First-principles data

With r²SCAN+rVV10, we obtain for RbTbZnTe3 [Cmcm, no. 63] a mean force-constant self-term for Rb of 25 N/m, a mean force-constant self-term for Tb of 98 N/m, a mean force-constant self-term for Zn of 73 N/m and a mean force-constant self-term for Te of 86 N/m.